Simulation summary

When an O vacancy in a sandwich of amorphous HfO<sub>2</sub> between TiN(001) electrodes (d = 2.2 Å from the electrode's outermost plane, interface 2, 3 Hf + 1 Ti coordination, 8.6×10¹³ cm^-2) is calculated with r2SCAN (remark: one site in one model; the defect moves or rebonds away from this site; not checked against measurements), the E<sub>f</sub>(E<sub>F</sub>,electrode) relative to molecular O<sub>2</sub> is 5.50 eV, the energy to transfer this site's O into an inner interstitial site of the electrode (negative if energetically favourable) is 7.09 eV, the energy change on transferring O from this site to a pre-existing N vacancy in the gate metal (negative if favorable) is 0.87 eV and the E(O moved to nearer interface) − E(O at this site) is 0.72 eV.

When the C interstitial in rutile GeO<sub>2</sub> is calculated with r2SCAN, the nearest-neighbor C-O distance (charge state +4) is 1.29 Å, the nearest-neighbor C-O distance (charge state +2) is 1.42 Å and the nearest-neighbor C-O distance (charge state 0) is 1.22 Å.

When RuH(PF<sub>2</sub>)(PF<sub>3</sub>)* dissociation into RuH(PF<sub>3</sub>)* and PF<sub>2</sub>* on Ru(0001) is calculated with optB88-vdW//rev-vdW-DF2 (remark: the same calculation in rev-vdW-DF2 missed its lab check; the barrier may be too low, as DFT didn't follow the whole path; an earlier saddle may be higher), the transition-state energy relative to the adsorbed reactant is 0.72 eV.

When a B-for-Si substitution next to a C-for-Si substitution in α-quartz SiO<sub>2</sub> (charge 0, spin 1/2, about C1 symmetry, nucleus: Si with 4 O at 1.61 to 1.62 Å, 4.08 Å from the atom with the most spin) is calculated with r2SCAN on HSE06 geometries (remark: the isotropic part lacks core polarization), the isotropic hyperfine interaction with the ²⁹Si nucleus is -4.01 MHz and the ²⁹Si dipolar hyperfine coupling T (A∥ = a<sub>iso</sub> + 2T) is -0.77 MHz.

We ran r2SCAN on polar orthorhombic (Pca21) Hf0.5Zr0.5O2 ((111) film at +2% biaxial strain, one quasi-random Hf16Zr16O64 cell) (remark: not checked against measurements) and found that its a-axis lattice constant is 5.317 Å, its lattice constant b is 5.093 Å and its cell length c is 5.110 Å.

When the reaction Hf(NMe2)4 → C8H23HfN4* + H* (by C-H scission; Hf(NMe2)4 = tetrakis(dimethylamido)hafnium) at a full inhibitor layer of acetic acid (bound by AcOH → C2H3O2* + H*; 3.2 per nm²), less one molecule per cell, on bare C54-TiSi2(001) (1.57 nm² cell) is calculated with r2SCAN+rVV10 (remark: not checked against measurements; the slab has a lower form), the energy of the transition state with respect to the separated reactants is -0.62 eV, the activation energy E<sub>a</sub> referenced to the adsorbed state is 1.07 eV, the ΔE<sub>TS</sub> = E<sub>TS</sub>(with inhibitor) − E<sub>TS</sub>(without inhibitor), best site on each surface is 1.84 eV and the energy change of reaction from isolated reactants to adsorbed products is -0.79 eV.

When the reaction MoO2(acac)2 → C10H13MoO6* + H* (by C-H scission; MoO2(acac)2 = bis(acetylacetonato)dioxomolybdenum) at a full inhibitor layer of (dimethylamino)trimethylsilane (bound by SiMe3(NMe2) → SiC5H14N* + ½ H2; 2.0 per nm²) on bare Mo(110) (1.54 nm² cell, gas at 10 Pa) is calculated with transition-state theory on r2SCAN+rVV10 (remark: not checked against measurements; a higher saddle may lie on the way; an unconfirmed saddle; the inhibitors move aside, over an unknown barrier; with estimated vibrations), the Arrhenius activation energy E<sub>a</sub> with the adsorbed state as initial state, T = 250 °C is 0.46 eV, the log10 of the frequency factor for reaction of the adsorbed molecule in s⁻¹ at 250 °C is 13.1, the log10 k<sub>fwd</sub> (k<sub>fwd</sub> in s⁻¹, adsorbed reactant) at 250 °C is 8.7, the log10 of the back-reaction rate constant in s⁻¹ at 250 °C is -8.0 and the log10 of the probability of reaction per gas-surface collision at 250 °C is 0.0.

We ran r2SCAN-D4//PBE0-D3(BJ) on the gas-phase reaction MoHCl3(thf)2 → MoCl2(thf)2 + HCl (thf: tetrahydrofuran) (remark: not checked against measurements) and found that its 298 K reaction enthalpy is 128.1 kJ mol⁻¹.

When the intermediate in the aqueous cleavage of the Si-O bond of Si(OSiH3)2F-OSiH3 (a cluster model of SiO2) by water (helped by HF) (3 further explicit waters, etchant at 1 mol/L, associative path; at this point: adduct) is calculated with B3LYP-D4/C-PCM, the d(Si–O) for the bond to the leaving group is 1.671 Å.

We ran RPBE//rev-vdW-DF2 on SiH<sub>2</sub>OC(CF<sub>3</sub>)(CHC(CF<sub>3</sub>)(O))/Cu(111) (remark: the same calculation in rev-vdW-DF2 missed its lab check; some starts fell apart, so it may be short-lived) and found that its formation energy, gas references H<sub>2</sub>O, CH<sub>4</sub>, SiH<sub>4</sub>, HF and H<sub>2</sub> is 11.66 eV.

We ran CCSD(T)//PBE0-D3(BJ) on the gas-phase reaction SiH3OH → SiH2OH + H (remark: not checked against measurements) and found that its ΔH<sub>r</sub>(T = 298 K) is 388.6 kJ mol⁻¹.

We ran HISS on an interstitial N<sub>2</sub> molecule in a-InGaZnO of composition In:Ga:Zn = 2:1:2 (void-adjacent site, q = 0 geometry: N<sub>2</sub> molecule, no metal bond on one N, d(N–Zn) = 2.41 Å for the other, E<sub>F</sub> = E<sub>CBM</sub>, referenced to gas-phase N<sub>2</sub>) (remark: a learned potential made the glass; not checked against measurements; without dispersion; one site in one model) and found that its formation energy at charge 0 is 1.33 eV.

We ran HSE06 on a N-for-O substitution in periclase (MgO) (ground-state configuration in each charge state) (remark: the supercell may bias an open shell's anisotropy; not checked against measurements) and found that its Fermi level above E<sub>V</sub> at which the stable charge state changes between 0 and -1, for a hydrostatic volume change of -1.5% is 2.465 eV, its Fermi level above E<sub>V</sub> at which the stable charge state changes between 0 and -1, for a hydrostatic volume change of +1.5% is 2.405 eV, its defect level (0/-1) above E<sub>v</sub> with -2% biaxial strain in the (001) plane, in the energetically preferred orientation is 2.427 eV, its defect level (0/-1) above E<sub>v</sub> with +2% biaxial strain in the (001) plane, in the energetically preferred orientation is 2.345 eV, its defect level E(0/-1) − E<sub>v</sub> in the most stable orientation, uniaxially stressed along [110] to -1% strain is 2.441 eV and its defect level E(0/-1) − E<sub>v</sub> in the most stable orientation, uniaxially stressed along [110] to +1% strain is 2.403 eV.

We ran ωB97X-D3(BJ) on gaseous ZnO (name: zinc monoxide) (remark: the neutral has a lower form) and found that its interatomic distance d(Zn-O) is 1.853 Å.

We ran r2SCAN+rVV10 on anatase TiO<sub>2</sub>:La,Li (1 La replacing Ti, 1 interstitial Li, 8-formula-unit cell) (most stable of the configurations tested, unstressed, P1 space group) (remark: not checked against measurements) and found that its smallest of the lattice parameters a, b and c is 3.801 Å, its second-longest lattice constant is 3.891 Å, its maximum cell edge length, max(a, b, c) is 10.228 Å, its cell volume divided by the number of formula units is 37.81 Å³ and its largest atomic shift from an ideal position is 0.82 Å.

We ran HSE06 on polar orthorhombic (Pca21) HfO<sub>2</sub> with Tm on 12.5% of the cation sites and compensating vacancies on 3.12% of the O sites (zero pressure, one Hf<sub>28</sub>Tm<sub>4</sub>O<sub>62</sub> SQS) (remark: not checked against measurements) and found that its VRH bulk modulus is 205 GPa and its shear modulus (Voigt–Reuss–Hill average) is 94 GPa.

We ran ωB97M-V//ωB97X-D3(BJ) on the gas-phase dissociation ZnH(hmds)⁺ → ZnH + hmds⁺ (rearranged) (hmds: bis(trimethylsilyl)amido) (remark: not checked against measurements) and found that its ΔE of dissociation at 0 K is 1.54 eV.

When a Ge-for-Sb substitution in zinc-blende GaSb (F-43m) (N<sub>defect</sub> = 1e20 cm^-3, charge state -1, free-carrier scattering omitted) is calculated with PBEsol (partly with r2SCAN force constants) + T-matrix and Boltzmann transport (remark: the same calculation in r2SCAN missed its lab check on dopants that give free carriers; the defect's scattering is probably a little low; the host's gap nearly or wholly closes in this functional), the κ<sub>ph</sub> at T = 200 K is 39.6 W m-1 K-1, the κ<sub>ph</sub> at T = 400 K is 18.4 W m-1 K-1 and the κ<sub>ph</sub> at T = 600 K is 11.2 W m-1 K-1.

We ran PBEsol + defect scattering theory on the C interstitial in orthorhombic Rh1 Si1 (Pnma) (remark: not checked against measurements; only the initial slope, as a whole at.% may add far less; another form has nearly the same energy) and found that its direction-averaged residual resistivity per atomic percent in the dilute limit is 234 μΩ cm per at.%.

When polar orthorhombic (Pca21) Hf<sub>0.5</sub>Zr<sub>0.5</sub>O<sub>2</sub> with Er on 6.25% of the cation sites and compensating vacancies on 1.56% of the O sites ((111) thin film under 0% epitaxial strain, equal biaxial, one Hf<sub>15</sub>Zr<sub>15</sub>Er<sub>2</sub>O<sub>63</sub> SQS supercell, single-domain, Cartesian 1 along the longest lattice vector of the polar cell, 3 along +P with fluorite as the zero of polarization) is calculated with r2SCAN (remark: not checked against measurements), the substrate-clamped piezoelectric constant d<sub>33</sub>,f in the out-of-plane direction is -2.02 pm/V.

We ran transition-state theory on ωB97M-V//r2SCAN+rVV10 on the reaction Ru(dmbd)(CO)3 → Ru(dmbd)(CO)2* + CO (Ru(dmbd)(CO)3 = tricarbonyl(2,3-dimethylbutadiene)ruthenium) at a full inhibitor layer of acetic acid (bound by AcOH + NH2* → C2H3O2* + NH3; 4.3 per nm²), less one molecule per cell, on a-Si<sub>3</sub>N<sub>4</sub> with an areal density of 4.3 per nm² for NH<sub>2</sub> and 4.3 per nm² for NH (in-plane cell area 1.16 nm², pressure of the gas 10 Pa) (remark: not checked against measurements; an unconfirmed saddle; its edge-sharing tetrahedra may be unusually reactive; one patch of a glass that a learned potential made; the slab has a lower form; with estimated vibrations) and found that its Arrhenius activation energy E<sub>a</sub> with the adsorbed state as initial state, T = 250 °C is 1.85 eV, its log10 k<sub>fwd</sub> (k<sub>fwd</sub> in s⁻¹, adsorbed reactant) at 250 °C is -3.7, its log10 of the back-reaction rate constant in s⁻¹ at 250 °C is 3.7 and its log10 of the probability of reaction per gas-surface collision at 250 °C is -15.3.

We ran r2SCAN+rVV10//rev-vdW-DF2 on Cu(CH3N(CH3)CH2C(CH3)O)(dmap) adsorbed on Al-terminated θ-CuAl2(001) (dmap: 1-dimethylamino-2-propoxide) (remark: the same calculation in rev-vdW-DF2 missed its lab check; a bond is so stretched that an adsorbate may be little more than its pieces; some starts fell apart, so it may be short-lived) and found that its formation energy referenced to solid Cu and gas-phase CH<sub>4</sub>, H<sub>2</sub>O, NH<sub>3</sub> and H<sub>2</sub> is 7.00 eV.

We ran scalar-relativistic MP2 on a two-atom system of uncharged Al and Mo in free space (state: lowest found, energy reference: free atoms) (remark: not checked against measurements) and found that its energy relative to the separated atoms at R = 1.3 Å is 27.68 eV, its energy relative to the separated atoms at R = 1.4 Å is 17.59 eV, its energy relative to the separated atoms at R = 1.5 Å is 11.17 eV, its energy relative to the separated atoms at R = 1.6 Å is 7.117 eV, its energy relative to the separated atoms at R = 1.8 Å is 2.969 eV and its energy relative to the separated atoms at R = 2 Å is 0.885 eV.

When the reaction Al* + CH3SH(g) → Al(SCH3)* + H* (on O) at a top Al atom (originally bonded to 3 O) on pristine α-Al<sub>2</sub>O<sub>3</sub>(0001) (lateral cell area of 1.37 nm²) is calculated with HSE06-D3(BJ)//r2SCAN+rVV10 (remark: not checked against measurements), the reaction energy of ligand uptake is -1.66 eV.